We ran DFT (r2SCAN) on CsPb2F5 (I4/mmm) (+1.6% uniaxial strain along [100], other dimensions held) and found that its wavenumber of the lowest-lying optical phonon at the Brillouin zone centre (negative if imaginary) is 49.10 1/cm, its mean clamped-ion dielectric constant is 3.091 and its isotropically averaged refractive index n(λ → ∞) is 1.758.
When Ag2CdGeS4 (#121) is calculated with DFT (r2SCAN), the wavenumber of the lowest-lying optical phonon at the Brillouin zone centre (negative if imaginary) is 34.86 1/cm.
We ran DFT (PBEsol) on Ti4B2PSe (#187) and found that its wavenumber of the lowest-lying optical phonon at the Brillouin zone centre (negative if imaginary) is 143.9 1/cm, its ρph(300 K) in the ab plane is 28.27 μΩ-cm, its 300 K lattice-scattering resistivity along c is 43.07 μΩ-cm, its electron-phonon coupling parameter is 0.422 and its electron mean free path (EMFP) at 300 K is 4.399 nm.
When Sr2Ca2Zn2P2BiSb (Cm) is calculated with DFT (PBEsol), the wavenumber of the lowest-lying optical phonon at the Brillouin zone centre (negative if imaginary) is 38.91 1/cm.
When Pt2CuAl (I4/mmm) is calculated with HISS, the wavenumber of the lowest-lying optical phonon at the Brillouin zone centre (negative if imaginary) is 105.6 1/cm.
When SnGe (P3m1) is calculated with DFT (PBEsol), the wavenumber of the lowest-lying optical phonon at the Brillouin zone centre (negative if imaginary) is 34.03 1/cm.
When NS (P21/c) is calculated with rVV10 (remark: doubtful: a label or description may not fit the structure that was computed), the wavenumber of the lowest-lying optical phonon at the Brillouin zone centre (negative if imaginary) is 89.77 1/cm.
When Ba4Ag (Pm-3m) is calculated with SG4, the wavenumber of the lowest-lying optical phonon at the Brillouin zone centre (negative if imaginary) is 34.73 1/cm.
We ran DFT (r2SCAN) on Zr4V4SiGe3 (#107) and found that its wavenumber of the lowest-lying optical phonon at the Brillouin zone centre (negative if imaginary) is 126.8 1/cm.
We ran rev-vdW-DF2 on Cs3Ag2Br (#123) (on the lattice of Cs3Ag2I) and found that its wavenumber of the lowest-lying optical phonon at the Brillouin zone centre (negative if imaginary) is 28.51 1/cm.
We ran hybrid DFT (HSE06) on HgZnSeS (#9) (-2.4% uniaxial strain along [010]) and found that its wavenumber of the lowest-lying optical phonon at the Brillouin zone centre (negative if imaginary) is 35.83 1/cm.
When AgHg2GaSe4 (#121) is calculated with DFT (r2SCAN), the wavenumber of the lowest-lying optical phonon at the Brillouin zone centre (negative if imaginary) is 18.36 1/cm.
When ordered Cd0.5Hg0.5S (#160) is calculated with hybrid DFT (HSE06), the wavenumber of the lowest-lying optical phonon at the Brillouin zone centre (negative if imaginary) is 24.97 1/cm.
When CaTlO6Cl (P312) is calculated with DFT (r2SCAN), the wavenumber of the lowest-lying optical phonon at the Brillouin zone centre (negative if imaginary) is -50.93 1/cm, the mean clamped-ion dielectric constant is 4.038 and the isotropically averaged refractive index n(λ → ∞) is 2.010.
We ran DFT (PBEsol) on TaRh2Zn (#139) and found that its wavenumber of the lowest-lying optical phonon at the Brillouin zone centre (negative if imaginary) is 133.7 1/cm.
We ran PET-OMAD-S (machine-learned potential) on chalcopyrite ZnSnSb2 and found that its wavenumber of the lowest-lying optical phonon at the Brillouin zone centre (negative if imaginary) is 39.77 1/cm.
When Li2ZnSnSe2Te2 (C2) is calculated with DFT (r2SCAN), the wavenumber of the lowest-lying optical phonon at the Brillouin zone centre (negative if imaginary) is 57.94 1/cm.
We ran DFT (PBEsol) on MgScTiCSn (Pmmm) (+0.75% uniaxial strain along [010]) and found that its wavenumber of the lowest-lying optical phonon at the Brillouin zone centre (negative if imaginary) is 126.2 1/cm.
We ran DFT (PBEsol) on MgZnCd2Te4 (#8) (-3% biaxial strain in the (010) plane) and found that its wavenumber of the lowest-lying optical phonon at the Brillouin zone centre (negative if imaginary) is 26.87 1/cm.
We ran rigid-ion Morse (force field) on CaNi2Sn2O7 (I4/mmm) (remark: not the ground state) and found that its wavenumber of the lowest-lying optical phonon at the Brillouin zone centre (negative if imaginary) is -27.70 1/cm.
When Ni2ZrGe2 (I4/mmm) is calculated with MACE-MPA-0 (machine-learned potential), the wavenumber of the lowest-lying optical phonon at the Brillouin zone centre (negative if imaginary) is 86.71 1/cm.
When Rb2PdSSe (#44) is calculated with DFT (r2SCAN), the wavenumber of the lowest-lying optical phonon at the Brillouin zone centre (negative if imaginary) is 55.70 1/cm, the mean clamped-ion dielectric constant is 5.381 and the isotropically averaged refractive index n(λ → ∞) is 2.320.
We ran hybrid DFT (HSE06) on Ti2N (#164) (+2.4% shear strain between [11-20] and [1-100]) and found that its wavenumber of the lowest-lying optical phonon at the Brillouin zone centre (negative if imaginary) is 191.6 1/cm.
When CoNi3Ga4Ge4 (#121) (-2.4% uniaxial strain along [110]) is calculated with PET-OMat-S (machine-learned potential), the wavenumber of the lowest-lying optical phonon at the Brillouin zone centre (negative if imaginary) is 80.27 1/cm.
When Na3MnH6 (R-3) is calculated with hybrid DFT (HSE06), the wavenumber of the lowest-lying optical phonon at the Brillouin zone centre (negative if imaginary) is -154.0 1/cm.
When GaAl2B2N5 (Imm2) is calculated with PET-OMAD-S (machine-learned potential), the wavenumber of the lowest-lying optical phonon at the Brillouin zone centre (negative if imaginary) is 177.1 1/cm, the average lattice thermal conductivity at 300 K is 49.12 W/(m·K) and the directionally averaged lattice thermal conductivity at 300 K without isotope scattering is 51.18 W/(m·K).
When SrAu2In (#166) is calculated with SevenNet-0 (machine-learned potential), the wavenumber of the lowest-lying optical phonon at the Brillouin zone centre (negative if imaginary) is 43.96 1/cm.
When ordered AlAs0.5Sb0.5 (#31) (at 6 GPa) is calculated with DFT (r2SCAN), the wavenumber of the lowest-lying optical phonon at the Brillouin zone centre (negative if imaginary) is 38.33 1/cm, the average lattice thermal conductivity at 300 K is 28.74 W/(m·K) and the directionally averaged lattice thermal conductivity at 300 K without isotope scattering is 29.15 W/(m·K).
When K2TiTeO6 (#225) (on the lattice of K2HfTeO6) is calculated with r2SCAN+D3(BJ), the wavenumber of the lowest-lying optical phonon at the Brillouin zone centre (negative if imaginary) is 86.47 1/cm, the mean clamped-ion dielectric constant is 5.258, the isotropically averaged refractive index n(λ → ∞) is 2.293 and the Δn (ne − no) is 0.000.
We ran PET-OMAD-S (machine-learned potential) on SrCaAgSb (#216) and found that its wavenumber of the lowest-lying optical phonon at the Brillouin zone centre (negative if imaginary) is 62.33 1/cm.
When Sr2CdSi (#38) is calculated with PET-OMAD-S (machine-learned potential), the wavenumber of the lowest-lying optical phonon at the Brillouin zone centre (negative if imaginary) is 84.33 1/cm.
When KGeH3 (#160) is calculated with DFT (PBEsol), the wavenumber of the lowest-lying optical phonon at the Brillouin zone centre (negative if imaginary) is 36.63 1/cm, the mean clamped-ion dielectric constant is 5.163 and the isotropically averaged refractive index n(λ → ∞) is 2.272.